Computed values

formula; space group; theory; HSE06 frequency of the strongest IR mode [cm-1]; IR intensity of the strongest mode (HSE06) [km/mol per formula unit]; total IR intensity per unit volume (HSE06) [km/mol per Å³]; strongest IR line intensity normalized to the sum of all IR intensities, calculated with HSE06 [%]; highest Γ-point phonon frequency without LO–TO splitting (HSE06) [cm-1]
Rb4PtC2I2; C2/m; HSE06; 553; 86; 1.27; 18; 1877